compound  case  functional  remark  result
Ir(EtCp)(cod) adsorbed on Ir(111) precovered with 3.7 CO per nm²  1.61 nm² cell, cod: 1,5-cyclooctadiene  optB88-vdW//rev-vdW-DF2  the same calculation in rev-vdW-DF2 missed its lab check on clean surfaces  binding energy to the surface (negative if bound) -1.67 eV
adsorbed CH₃OH on Mo(321) with preadsorbed Br at 6.3 atoms/nm²  surface cell area 1.11 nm²  rev-vdW-DF2  this method missed its lab check on clean surfaces  binding energy to the surface (negative if bound) -0.77 eV; weakening of adsorption relative to the clean surface (positive if weaker) 0.27 eV
CO2 adsorbed on α-cristobalite SiO2(101) with 4.9 F per nm²  coverage 0.61 per nm², intact  rev-vdW-DF2//r²SCAN+rVV10  not checked against measurements  ΔE_ads (negative means binding) -0.18 eV